Calculated properties

formula; symmetry; case; theory; remark; result
ScTaO4; P-4m2; on the lattice of LuTaO4; DFT-LDA; -; "average distance from each atom to its closest neighbor 2.017 Å; mean distance d_avg of the 8 nearest atoms from the Sc site 2.235 Å"
ZnFeNiO4; Imma; +1% biaxial strain in the (100) plane, other dimensions held; DFT (PBE); -; "average distance from each atom to its closest neighbor 1.933 Å; minimum first-shell coordination distance d_min of Ni 1.987 Å; maximum distance from Ni to its first-shell neighbors 2.117 Å"
AsIn3PSb; Cm; (001) in-plane biaxial strain of +2.25%, no out-of-plane cell relaxation; DFT (PBE); -; "average distance from each atom to its closest neighbor 2.686 Å; minimum first-shell coordination distance d_min of As 2.708 Å; maximum distance from As to its first-shell neighbors 2.738 Å"
AlGaSb2; R3m; under +1.12% shear between [1-100] and [11-20]; DFT (PBEsol); -; "average distance from each atom to its closest neighbor 2.650 Å; minimum first-shell coordination distance d_min of Sb 2.649 Å; maximum distance from Sb to its first-shell neighbors 2.668 Å"
Ag2Cu8TaY; R3m; (0001) in-plane biaxial strain of +2%, no out-of-plane cell relaxation; r2SCAN meta-GGA; -; "average distance from each atom to its closest neighbor 2.578 Å; minimum first-shell coordination distance d_min of Y 2.935 Å; maximum distance from Y to its first-shell neighbors 3.101 Å"
BePPr3S4; P-43m; in the unit cell of BePr3PSe4; DFT (PBEsol); -; "average distance from each atom to its closest neighbor 2.507 Å; first-shell ⟨d⟩ at the S site 2.152 Å"
Se4SnTi; P2/m; in the unit cell of ZrSnSe4; PBE+D3(BJ); -; "average distance from each atom to its closest neighbor 2.619 Å; mean distance d_avg of the 6 nearest atoms from the Ti site 2.598 Å"
NbSSe; -; sheet; DFT (PBEsol); -; "average distance from each atom to its closest neighbor 2.499 Å; thickness excluding van der Waals radii 3.219 Å; length of lattice vector a 3.361 Å; mean distance d_avg of the 6 nearest atoms from the Nb site 2.523 Å"
Al4InP5; R3m; under uniaxial strain of +1% in the [0001] direction, other dimensions fixed; DFT (PBEsol); -; "average distance from each atom to its closest neighbor 2.391 Å; minimum first-shell coordination distance d_min of In 2.482 Å; maximum distance from In to its first-shell neighbors 2.554 Å"
GaIn3P4; R3m; (0001) in-plane biaxial strain of -2.4%, no out-of-plane cell relaxation; DFT (PBEsol); -; "average distance from each atom to its closest neighbor 2.433 Å; minimum first-shell coordination distance d_min of P 2.329 Å; maximum distance from P to its first-shell neighbors 2.521 Å"
AlBiFe2O6; R3; in the unit cell of TiBiFe2O6; DFT (PBEsol); -; "average distance from each atom to its closest neighbor 1.982 Å; mean distance d_avg of the 6 nearest atoms from the Al site 1.965 Å"
AlGaP2; R3m; (0001) in-plane biaxial strain of +4.5%, no out-of-plane cell relaxation; DFT (PBEsol); -; "average distance from each atom to its closest neighbor 2.397 Å; minimum first-shell coordination distance d_min of Ga 2.396 Å; maximum distance from Ga to its first-shell neighbors 2.448 Å"
Ge2Lu; Cmmm; (100) in-plane biaxial strain of +2%, no out-of-plane cell relaxation; r2SCAN meta-GGA; -; "average distance from each atom to its closest neighbor 2.757 Å; minimum first-shell coordination distance d_min of Ge 2.526 Å; maximum distance from Ge to its first-shell neighbors 3.015 Å"
copper(II) chloride (CuCl2); -; nanosheet; DFT (PBE); -; "average distance from each atom to its closest neighbor 2.277 Å; thickness excluding van der Waals radii 2.769 Å; minimum first-shell coordination distance d_min of Cu 2.277 Å; maximum distance from Cu to its first-shell neighbors 2.277 Å"
Mn2TlV; Fm-3m; in the unit cell of VMn2Al; DFT (PBEsol); doubtful; "average distance from each atom to its closest neighbor 2.486 Å; mean distance d_avg of the 8 nearest atoms from the Tl site 2.486 Å"
Al2O8TaV; P2; in the unit cell of Al2TaNbO8; r2SCAN meta-GGA; -; "average distance from each atom to its closest neighbor 1.864 Å; mean distance d_avg of the 6 nearest atoms from the V site 1.928 Å"
CN2Ti2V; C2/m; (100) in-plane biaxial strain of -1.5%, no out-of-plane cell relaxation; DFT (PBEsol); -; "average distance from each atom to its closest neighbor 2.044 Å; minimum first-shell coordination distance d_min of Ti 2.063 Å; maximum distance from Ti to its first-shell neighbors 2.096 Å"
MoNbSe6Sn; P3m1; in the unit cell of SnVMoSe6; rev-vdW-DF2; -; "average distance from each atom to its closest neighbor 2.626 Å; mean distance d_avg of the 6 nearest atoms from the Nb site 2.623 Å"
InBP2; P-6m2; on the lattice of GaBP2; rev-vdW-DF2; -; "average distance from each atom to its closest neighbor 2.088 Å; mean distance d_avg of the 3 nearest atoms from the In site 2.088 Å"
MnCoSn2O6; R3; +3% biaxial strain in the (0001) plane, other dimensions held; DFT (PBE); not the ground state; "average distance from each atom to its closest neighbor 2.121 Å; minimum first-shell coordination distance d_min of O 2.114 Å; maximum distance from O to its first-shell neighbors 2.423 Å"
Al2AsP; P3m1; (0001) in-plane biaxial strain of +2%, no out-of-plane cell relaxation; DFT-LDA; -; "average distance from each atom to its closest neighbor 2.404 Å; minimum first-shell coordination distance d_min of Al 2.370 Å; maximum distance from Al to its first-shell neighbors 2.453 Å"
yttrium oxide (Y2O3); Pbcn; in the unit cell of In2O3; DFT (PBEsol); -; "average distance from each atom to its closest neighbor 2.150 Å; mean distance d_avg of the 6 nearest atoms from the Y site 2.202 Å"
tin monosulfide (SnS); -; nanosheet; DFT (PBEsol); -; "average distance from each atom to its closest neighbor 2.556 Å; thickness excluding van der Waals radii 2.845 Å; length of lattice vector a 4.035 Å; b-axis length 4.086 Å; mean distance d_avg of the 5 nearest atoms from the S site 2.822 Å"
MoS4W; P-3m1; in the unit cell of WMoSe4; rev-vdW-DF2; -; "average distance from each atom to its closest neighbor 2.447 Å; mean distance d_avg of the 3 nearest atoms from the S site 2.447 Å"
Cd3Mg4O7; Imm2; under uniaxial strain of +1% in the [010] direction, other dimensions fixed; r2SCAN meta-GGA; -; "average distance from each atom to its closest neighbor 2.027 Å; minimum first-shell coordination distance d_min of Cd 2.200 Å; maximum distance from Cd to its first-shell neighbors 2.227 Å"
germanium monosulfide (GeS); -; nanosheet, in the unit cell of GeSe; DFT (PBE); -; "average distance from each atom to its closest neighbor 2.391 Å; thickness excluding van der Waals radii 2.460 Å; mean distance d_avg of the 3 nearest atoms from the S site 2.507 Å"
Mn6AgZnN2; P4/mmm; +3% uniaxial strain along [110], other dimensions held; DFT-LDA; -; "average distance from each atom to its closest neighbor 2.030 Å; minimum first-shell coordination distance d_min of Mn 1.870 Å; maximum distance from Mn to its first-shell neighbors 1.906 Å"
In3GaP3As; Pmm2; +2.4% biaxial strain in the (001) plane, other dimensions held; DFT (PBEsol); -; "average distance from each atom to its closest neighbor 2.510 Å; minimum first-shell coordination distance d_min of In 2.571 Å; maximum distance from In to its first-shell neighbors 2.646 Å"
Zn3InScO6; R3m; on the lattice of Zn3InAlO6; DFT (PBEsol); -; "average distance from each atom to its closest neighbor 1.943 Å; mean distance d_avg of the 5 nearest atoms from the Sc site 1.962 Å"
PdNi6AuIn4; Pmm2; +1.6% biaxial strain in the (001) plane, other dimensions held; DFT (PBE); -; "average distance from each atom to its closest neighbor 2.587 Å; minimum first-shell coordination distance d_min of Pd 2.554 Å; maximum distance from Pd to its first-shell neighbors 2.638 Å"
TaNbN2; Imm2; on the lattice of TaWN2; r2SCAN meta-GGA; -; "average distance from each atom to its closest neighbor 2.207 Å; mean distance d_avg of the 6 nearest atoms from the Nb site 2.211 Å"
NaSbBr2Cl2; Pm; +3% biaxial strain in the (100) plane, other dimensions held; PBE+D3(BJ); -; "average distance from each atom to its closest neighbor 2.744 Å; minimum first-shell coordination distance d_min of Cl 2.647 Å; maximum distance from Cl to its first-shell neighbors 2.981 Å"